According to B1WC, ZnAlBTe4 (I-4) has a computed smallest direct gap of 2.583 eV.

At the GGA-PBEsol level, LiNbO3-type MgTiO3 (R3c) (-0.5% uniaxial strain along [0001]) shows an energy relative to the unstrained cell of 0.216 meV/atom and a uniaxial stress, positive in tension of -1.119 GPa.

At the HSE06 hybrid DFT level, defect chalcopyrite MnGa2S4 (+3% (001) biaxial strain) shows a largest spin moment on one atom of 4.519 μB, an energy relative to the unstrained cell of 5.815 meV/atom and a mean in-plane stress, positive in tension of 1.361 GPa.

According to HSE06+D3(BJ), 2H-NbSe2 ((0001) in-plane biaxial strain of +4.5%, no out-of-plane cell relaxation) has a lowest optical phonon at the zone centre (negative if imaginary) of 17.73 cm⁻¹.